Formula & Space group & System & Functional & Result \\
\hline
Na2ZnSiSe4 & I-4 & - & DFT-LDA & formation energy per atom -0.77 eV per atom \\
Rb2PdCuF6 & No. 225 & - & BLYP & total magnetic moment per atom 0.00 μ_B/atom \\
BaB2HfO6 & R-3c & - & r2SCAN+D3(BJ) & harmonic mean of the directional hole effective masses 4.489 mₑ \\
Cd2HgZnS4 & No. 160 & +1% uniaxial strain parallel to [1-100] & PET-OMat-S (machine-learned potential) & ΔE vs. the undeformed cell 0.399 meV/atom; σ (uniaxial, tension positive) 0.517 GPa \\
FeSbS & Pmn21 & - & TASK & total magnetic moment per atom 0.32 μ_B/atom \\
cubic CeO2 & - & biaxial ε_∥ = -1.6%, (001) plane & optB88-vdW & ΔE vs. the undeformed cell 7.318 meV/atom; average of the two in-plane principal stresses (tension taken as positive) -5.428 GPa \\
CaZn3S2Se2 & Amm2 & - & r2SCAN meta-GGA & CBM effective mass 0.19 mₑ \\
Cs2LiAuF6 & No. 139 & shear strain of +6.75% between the [110] and [001] directions & MACE-MPA-0 (machine-learned potential) & ΔE vs. the undeformed cell 3.114 meV/atom; stress in shear 0.748 GPa \\
B2AsN & No. 115 & +1.5% biaxial strain parallel to (001), zero out-of-plane strain & r2SCAN meta-GGA & lowest zone-center optical phonon frequency (negative if imaginary) 313.2 cm^-1 \\
MgHgZn2S4 & No. 160 & - & r2SCAN+rVV10 & formation energy per atom -0.97 eV per atom \\
Ba2Au3Pb & Pmm2 & - & GGA-PBEsol & D(E) averaged from about 0.2 eV below to about 0.2 eV above E_F 0.500 states/eV per atom \\
LiIrS2 & No. 166 & - & BEEF-vdW & computed smallest direct gap 1.179 eV \\